Computed values

crystal; space group; theory; logarithmic volume derivative of the magnetic moment; bulk modulus −V(∂P/∂V) [GPa]
Ag3F5; C2/m; r2SCAN; 0.00; 60.8
Mn8Ta3Ti; P3m1, No. 156; r2SCAN; 2.18; 109